First-principles data

Crystal & Space group & Case & Functional & Ionization potential [eV] \\
\hline
MgGaMoO4 & Imma & (001) surface, ending in Mg2O4 over Ga, from the bulk band edges & r²SCAN+U & 5.7 \\
triclinic PS4Sc & No. 2 & (001) surface, S termination above S and S, from the bulk band edges & r²SCAN+rVV10 & 6.6 \\
rhombohedral B3Ba3O9Y & No. 148 & (10-11) surface, a half-occupied layer of YO2 termination above 2 O, from the bulk band edges & r²SCAN & 6.1 \\
hashemite (BaCrO4) & - & (100) surface, BaO termination above O, from the bulk band edges & HSE & 6.8 \\
w-BN & - & (11-20) surface, BN termination above BN, from the bulk band edges & r²SCAN & 6.7 \\
triclinic CaH6O16S4 & No. 2 & (010) surface, 2 H (out of H2O2) termination above 2 O (out of H2O2) and O, from the bulk band edges & r²SCAN+rVV10 & 8.8 \\
orthorhombic BeTe2Zn & No. 31 & (100) surface, BeTe2Zn termination above BeTe2Zn, from the bulk band edges & r²SCAN+rVV10 & 5.1 \\
tetragonal Al2O6Te & No. 136 & (100) surface, 3 O termination above Al2Te, from the bulk band edges & r²SCAN & 8.8 \\